CuSnF6 (space group P-1), -1.5% uniaxial strain along [010] by r2SCAN => magnetic moment 0.12 μB per atom
intermetallic Sr2PtAl (space group R3m) by OFR2 => mean atomic volume 33.1 Å^3/atom
CuGeSb (space group P213) by PBEsol => heat of formation 0.12 eV/atom
CuInPbTe3Se (space group P1) by HSE06 => mean atomic volume 32.5 Å^3/atom
Ba2Bi2O2S3 (space group C2/m), -2.25% biaxial strain in the (100) plane by PBEsol => ΔE vs. the undeformed cell 6.075 meV atom⁻¹, average in-plane normal stress (+ tensile, − compressive) -1.872 GPa
intermetallic ZrAuCu (space group P-6m2) by EAM (force field) => mean atomic volume 17.7 Å^3/atom
MgCu2GeSe4 (space group I-42m) by HSE06 => mean atomic volume 22.8 Å^3/atom
CaMgPd2Si2 (calcium magnesium palladium silicide) (space group P-3m1) by MS2 => mean atomic volume 18.2 Å^3/atom